Computed values

RhPt2 (space group P-3m1)
functional: SevenNet-l3i5 (machine-learned potential)
remark: without LO-TO splitting
highest phonon wavenumber at q = 0 (without LO–TO splitting): 176 cm^-1

Ge3C5 (space group P-43m)
functional: PET-OMat-S (machine-learned potential)
E_form: 0.65 eV/atom

RuCo2Si (space group Fm-3m), with the lattice vectors of Co2FeSi
functional: PBEsol
mean density of states in a window of roughly ±0.2 eV centred on EF: 1.396 states/eV per atom
mean Fermi speed: 2.038 10⁵ m/s
spin polarization P close to the Fermi level: -55.93 %
maximum spin magnetic moment on a single atom: 1.258 μ_B

ordered Ga1.5Al0.5AsBi (space group Cm), with the lattice vectors of Ga3AlAs2Sb2
functional: PBEsol
remark: without LO-TO splitting
highest phonon wavenumber at q = 0 (without LO–TO splitting): 366 cm^-1